Simulation summary

Task: estimate the r²SCAN+rVV10 result for Pm-3m LaPd3(110) on Pnma SrY2O4(001).
Answer: shortest nearest-neighbour distance across the interface 2.25 Å and interface dipole potential 1.17 eV